Simulation summary

Crystal	Symmetry	System	Functional	Remark	Result	experiment
millerite (nickel(II) sulfide)	R3m	(11-20) slab, d<sub>slab</sub> = 18.8 Å	DFT-PBEsol	-	surface energy γ 0.8 J/m^2	-
tetragonal LaGeSn	I-4m2	(100) slab, d<sub>slab</sub> = 6.5 Å	DFT-PBE	-	work function φ 3.2 eV	-
orthorhombic InAl<sub>2</sub>P<sub>3</sub>	Imm2	(010) slab, d<sub>slab</sub> = 17.8 Å	DFT-PBEsol	-	mean nearest-neighbour (NN) spacing 2.383 Å; slab thickness d between the centres of the outermost atoms 16.45 Å; shortest interatomic distance 2.334 Å	-
monoclinic InGa<sub>3</sub>As<sub>3</sub>Sb	Cm	(010) slab, d<sub>slab</sub> = 10.4 Å	DFT-PBEsol	-	ionization potential 4.8 eV	-
YMnAl	P4/nmm	(100) surface, 6.3 Å film	DFT (LDA)	-	work function φ 3.2 eV	-
hexagonal Zr<sub>5</sub>Ge<sub>3</sub>	P6<sub>3</sub>/mcm	Ga<sub>Ge</sub>, 16.7% Ga doping	PW91	-	near-Fermi-level density of states (DOS, window half-width ≈ 0.4 eV) 0.563 states/eV per atom	-
ZnSiN2	R3m	(11-20) surface, 6.2 Å film	PBEsol+D3(BJ)	-	EA 4.2 eV	-
trigonal TiPdGe	P31m	-	DFT-PBEsol	-	near-Fermi-level density of states (DOS, window half-width ≈ 0.4 eV) 0.648 states/eV per atom	-
tetragonal CuRh<sub>2</sub>S<sub>4</sub>	I4<sub>1</sub>/amd	neutral V<sub>S</sub>, supercell size: 28 atoms	DFT-PBE	-	near-Fermi-level density of states (DOS, window half-width ≈ 0.4 eV) 0.468 states/eV per atom	-
rhombohedral HfTaC<sub>2</sub>	R-3m	Y<sub>Hf</sub>, substitution level 1/7	DFT (LDA)	doubtful	substitutional energy 1.4 eV	-
monoclinic InAl<sub>4</sub>GaN<sub>6</sub>	Pm	-	DFT (LDA)	-	calculated VBM–CBM gap 2.1 eV	-
tetragonal WNbSi<sub>4</sub>	I4<sub>1</sub>/amd	(001) slab, d<sub>slab</sub> = 8.0 Å	DFT-PBE	-	near-Fermi-level density of states (DOS, window half-width ≈ 0.2 eV) 0.424 states/eV per atom	-
monoclinic NaLiGe<sub>2</sub>Si<sub>2</sub>N<sub>6</sub>	Cm	-	DFT (LDA)	-	reciprocal of the direction-averaged inverse hole effective mass 1.619 m_e; enthalpy of mixing ΔH<sub>mix</sub> from the Cm end members NaGeSiN<sub>3</sub> and LiGeSiN<sub>3</sub> 34.44 meV atom⁻¹	-
trigonal InGaSb<sub>2</sub>	P3m1	-	r2SCAN+rVV10	doubtful: it includes the strain energy of another functional's geometry	heat of formation -0.2 eV per atom	-
α-gallium nitride	-	(10-10) slab, d<sub>slab</sub> = 8.3 Å	HSE06@PBE	-	ionization potential 6.5 eV	GaN (P63mc): ionisation energy 7.5 eV (p-type; sum of electron affinity and band gap)
triclinic Li<sub>2</sub>CuMoWO<sub>8</sub>	P1	neutral V<sub>Li</sub> (site 1 of 2), supercell size: 26 atoms	HSE03	doubtful	calculated largest eigenvalue gap in the neighborhood of the Fermi level 1.598 eV	-
W2Mo2S3Se5	P3m1	neutral Mo-on-W antisite (site 1 of 2), 36-atom cell	rVV10	-	calculated largest eigenvalue gap in the neighborhood of the Fermi level 0.611 eV; calculated energy separation between the highest filled and lowest empty states 0.611 eV	-
rhombohedral Ba<sub>3</sub>Al<sub>3</sub>SiGe<sub>2</sub>	R32	Zn<sub>Si</sub>, substitution level 1/4	DFT-r2SCAN	doubtful: it includes the strain energy of another functional's geometry	substitutional energy 0.5 eV	-
coccinite (mercuric iodide)	-	two-dimensional structure, 1 ML	DFT (LDA)	-	EA 4.0 eV	-
monoclinic In<sub>3</sub>Ga<sub>5</sub>Sb<sub>8</sub>	Pm	neutral V<sub>Sb</sub> (site 6 of 8), 32-atom supercell, referenced to the pure elements	DFT-r2SCAN	doubtful: it includes the strain energy of another functional's geometry	formation enthalpy 2.7 eV	-
monoclinic Al<sub>2</sub>Ga<sub>2</sub>AsPSb<sub>2</sub>	Pm	-	DFT-PBE	-	bulk modulus K 56 GPa	-
Zr4Al2CN	P-3m1	-	rev-vdW-DF2	-	near-Fermi-level density of states (DOS, window half-width ≈ 0.4 eV) 0.378 states/eV per atom	-
cubic In<sub>3</sub>GaSb<sub>4</sub>	P-43m	-	WC	-	V/N 34 Å3/atom	-
rhombohedral TlBiSe<sub>2</sub> (thallium bismuth selenide)	R-3m	Co<sub>Tl</sub>, ε<sub>biaxial</sub> = +2%, strain plane (0001) in the ordered-cell basis, doping level 1/7	DFT-HSE06	-	cell spin magnetic moment 2 μB; largest single-site spin moment (m<sub>max</sub>) 2.545 μB	-